First-principles data

| Crystal | Case | Theory | Remark | log10 of the site-normalized net reaction rate in s⁻¹ at 150 °C, with competing channels neglected | log10 of the site-normalized net reaction rate in s⁻¹ at 250 °C, with competing channels neglected | log10 of the site-normalized net reaction rate in s⁻¹ at 350 °C, with competing channels neglected |
|---|---|---|---|---|---|---|
| methyl-terminated amorphous SiO$_2$ with residual OH (2.8 Si-CH$_3$ and 1.4 OH per nm²), a model of SiOCH | reaction O-H* + Ru(EtCp)2 → O-Ru(EtCp)* + EtCpH (Ru(EtCp)2 = bis(ethylcyclopentadienyl)ruthenium) at a full inhibitor layer of HCOOH (bound by HCOOH + OH* → CHO2* + H2O; 1.4 per nm²), less one molecule per cell,, surface cell area 1.45 nm², p = 10 Pa | transition-state theory on optB88-vdW//r²SCAN+rVV10 | not checked against measurements; one patch of a glass that a learned potential made; the slab may have a lower form; with estimated vibrations | -20.7 | -16.0 | -12.9 |